Calculated properties

* Ag3AsSe3 [R3c, #161], +0.75% biaxial strain in the (0001) plane: PBEsol strain normal to the (0001) plane -1.172 %
* SnSSe [C2/m, #12], +1% uniaxial strain along [010], other dimensions held: PBE+D3(BJ) mean electron effective mass 0.34 m_e
* Hf2ZrSSe5 [P3m1, #156], -0.8% biaxial strain in the (0001) plane: PBE+D3(BJ) strain normal to the (0001) plane 0.303 %
* W2Mo2S7Se [P3m1, #156], +1% biaxial strain in the (0001) plane: SevenNet-l3i5+D3(BJ) (machine-learned potential) volume 18.0 Å³/atom
* Ga4Al2P3Sb3 [P-4m2]: PBE calculated smallest direct gap 0.267 eV
* ordered Mg0.375Zn0.625O [P3m1, #156], P3m1 order with 12% unlike pairs: rSCAN (remark: doubtful: it includes the strain energy of another functional's geometry) energy relative to the P3m1 order with 38% unlike pairs 2.510 meV/atom
* NaAuBr2 [R-3m, #166], at 1 GPa: GLLB-SC (remark: doubtful) hole mass (harmonic mean over directions) 1.064 m_e
* TaNbV2O10 [Pm], +2.4% biaxial strain in the (100) plane, other dimensions held: PBEsol energy relative to the unstrained cell 18.24 meV/atom, mean in-plane stress, positive in tension 8.751 GPa
* B3 aluminum antimonide: PET-OMat-S (machine-learned potential) formation energy -0.15 eV/atom; vs experiment: formation enthalpy = -50.4 kJ/mol (zincblende, 298.15 K)
* RuCoIr [I4mm, #107]: PBEsol formation energy 0.07 eV/atom
* BeHg3O4 [I-42m, #121]: PBEsol (remark: doubtful) density of states within about 0.2 eV of the Fermi level 0.090 states/eV per atom
* Mn2NiAuSb2 [R3m, #160]: PBE net magnetic moment 1.49 μB/atom
* Ga3AlB2N6 [Amm2, #38], at 2 GPa: HSE06@PBE calculated band gap 3.39 eV
* pyrophanite (MnTiO3) [R-3], -4.5% biaxial strain in the (0001) plane, other dimensions held: HSE06 calculated band gap 2.39 eV
* RhCuAl4 [P4/mmm, #123]: PET-OMat-S (machine-learned potential) shear modulus (Hill average) 44.82 GPa, Young's modulus (Hill average) 118.2 GPa, elastic constant C11 182.6 GPa, elastic constant C12 34.45 GPa, elastic constant C13 89.80 GPa, elastic constant C33 203.5 GPa
* Tb8CoGa3 [P63mc, #186]: PBE formation energy -0.40 eV/atom
* Co5Ag6Cu [P3m1, #156], -2.4% biaxial strain in the (10-10) plane: MACE-MPA-0 (machine-learned potential) volume 14.4 Å³/atom
* Na6InAuS4 [R-3, #148]: PET-OMat-S (machine-learned potential) bulk modulus 21 GPa
* GeSi2O6 [C222, #21], -1% uniaxial strain along [001]: r2SCAN mean electron effective mass 0.54 m_e
* VMoN2 [P4/mmm, #123], at 9 GPa: PBE (remark: doubtful) net magnetic moment 0.07 μB/atom
* zinc-blende VN [F-43m]: PBE (remark: not the ground state) net magnetic moment 0.38 μB/atom
* ordered Si0.5Ge0.5 [R-3m, #166]: HSE03 calculated band gap 0.85 eV; vs experiment: Si0.5Ge0.5 (alloy, amorphous): optical gap = 1.45 eV (film, hydrogenated a-Si,Ge:H, about 50 at.% Ge, glow discharge, Tauc plot)
* YMn3Nb3Ge6 [P6mm, #183], -1.6% biaxial strain in the (0001) plane: PBEsol net magnetic moment 0.45 μB/atom
* In2GaAs3 [P3m1, #156], +4.5% biaxial strain in the (0001) plane: PBE volume 29.8 Å³/atom
* ordered In0.5Al0.5N [Cm, #8], -1.5% uniaxial strain along [100]: RPBE volume 13.3 Å³/atom
* GaAlAsSb [R3m, #160]: PBE+D4 (remark: doubtful) elastic constant C44 30.37 GPa, Poisson's ratio (Hill average) 0.269, Vickers hardness (empirical estimate) 4.846 GPa, longitudinal speed of sound in a polycrystal 4.660 km/s, transverse speed of sound in a polycrystal 2.621 km/s, elastic Debye temperature 292.8 K
* In2PBr [Pmn21, #31], -1.5% uniaxial strain along [100]: PBE+D3(BJ) lattice constant a 3.799 Å, lattice constant b 11.21 Å, lattice constant c 5.517 Å, density 4.813 g/cm³, mean distance to the nearest neighbour 2.662 Å, shortest distance from Br to its first shell of neighbours 2.751 Å
* Al2B2N3Sb [Amm2, #38]: PBE lattice constant a 2.928 Å, lattice constant b 7.746 Å, lattice constant c 10.25 Å, density 3.418 g/cm³, mean distance to the nearest neighbour 1.670 Å, shortest distance from Sb to its first shell of neighbours 2.497 Å
* O3-type sodium chromite: PBEsol (remark: not the ground state) mean electron effective mass 1.42 m_e
* cubic BaTiO3 [Pm-3m], +3% uniaxial strain along [111]: PET-OMAD-S (machine-learned potential) energy relative to the unstrained cell 10.02 meV/atom, uniaxial stress, positive in tension 8.400 GPa
* GeInSbS4 [I-4m2, #119]: PET-MAD-S 1.6 (machine-learned potential) (remark: without LO-TO splitting) highest zone-center phonon frequency 275 cm-1
* MgScSe2I [I-4m2, #119], +2.25% shear strain between [001] and [100]: PBEsol (remark: without LO-TO splitting) highest zone-center phonon frequency 294 cm-1